Computed values

crystal & space group & system & functional & remark & result \\
\hline
orthorhombic ordered Sn$_{0.5}$Ge$_{0.25}$Si$_{0.25}$O$_{2}$(100) surface & Cmm2 & 9.6 Å thin film & DFT-PBEsol & - & mean distance to the nearest neighbour 1.854 Å; distance between the film's outermost nuclei 8.864 Å; shortest distance between two atoms 1.688 Å \\
tetragonal Zr$_{4}$AuP(101) surface & P4/mcc & 6.2 Å thin film & DFT-PBEsol & - & mean distance to the nearest neighbour 2.657 Å; distance between the film's outermost nuclei 4.610 Å; shortest distance between two atoms 2.558 Å \\
trigonal strontium cerate(11$\bar{2}$0) surface & P3m1 & 5.8 Å thin film & DFT-PBE & - & mean distance to the nearest neighbour 2.223 Å; distance between the film's outermost nuclei 4.368 Å; shortest distance between two atoms 2.089 Å \\
ZnAs & Pbca & (010) surface, 7.3 Å film & DFT-PBE & - & mean distance to the nearest neighbour 2.462 Å; distance between the film's outermost nuclei 5.272 Å; shortest distance between two atoms 2.427 Å \\
FeNiB & Fmmm & (110) surface, 7.1 Å film & DFT-PBEsol & - & mean distance to the nearest neighbour 2.029 Å; distance between the film's outermost nuclei 6.396 Å; shortest distance between two atoms 1.927 Å \\
3C-gallium phosphide(110) surface & - & 3.9 Å thin film & DFT-PBEsol & - & mean distance to the nearest neighbour 2.282 Å; distance between the film's outermost nuclei 2.332 Å; shortest distance between two atoms 2.282 Å \\
Ag3Cu2AuIn2 & Pmm2 & - & DFT-PBEsol & doubtful & mean distance to the nearest neighbour 2.761 Å; lattice constant b 8.807 Å; lattice constant c 5.169 Å; mean distance from Cu to its 10 nearest neighbours 2.848 Å \\
orthorhombic ordered Ga$_{0.5}$Al$_{0.5}$Sb(010) surface & Pmc2$_{1}$ & 7.6 Å thin film & DFT-PBE & - & mean distance to the nearest neighbour 2.658 Å; distance between the film's outermost nuclei 5.659 Å; shortest distance between two atoms 2.626 Å \\